DFT-PBEsol run on Al₃As₄B (space group P-43m, #215) finished: energy of mixing from BAs and AlAs in the F-43m structure = 132.8 meV/atom